DFT results

Calculations on cubic NbMo<sub>2</sub> (space group #227) with SevenNet-l3i5 (machine-learned potential) yield an average volume per atom of 17.3 Å^3/atom.
With PET-MAD-S 1.6 (machine-learned potential), we obtain for VNbCSn (space group P-3m1) (remark: without LO-TO splitting) a highest Γ-point phonon frequency of 607 1/cm.
With PET-OMAD-S (machine-learned potential), we obtain for orthorhombic ordered Sc<sub>0.5</sub>In<sub>0.5</sub>N (space group #31) a heat of formation of -0.87 eV atom⁻¹.
With PBEsol, we obtain for tetragonal Mn<sub>3</sub>FeNi<sub>2</sub> (space group #123) an average DOS within approximately ±0.4 eV of the Fermi level of 1.012 states/eV per atom, a spin polarization ratio near the Fermi energy of 13.11 % and a highest spin magnetic moment among all atomic sites of 3.390 Bohr magnetons.